{"formula": "VSb4", "sg": "C2/c", "xc": "HISS", "remark": "doubtful: it relaxed to a cell whose proportions differ from the given one's by over 8%", "theoretical band gap [eV]": 0.45}
{"formula": "MgAu2SiSe4", "sg": "Pmn21", "xc": "PBEsol", "Debye temperature (elastic) [K]": 159.8}
{"formula": "MgCd2BeSe4", "sg": "Pm", "case": "on the lattice of MgCd2BeS4", "xc": "r2SCAN", "lowest zone-center optical phonon frequency (negative if imaginary) [cm-1]": -25.63, "average ε_∞": 5.703, "long-wavelength index of refraction (isotropic average)": 2.388}
{"formula": "Pb3SiGe8", "sg": "P1", "xc": "AM05", "remark": "doubtful: it includes the strain energy of another functional's geometry", "energy of mixing ΔE_mix (reference states: PbGe2 and SiGe2, both in space group Imm2) [meV atom⁻¹]": 20.46}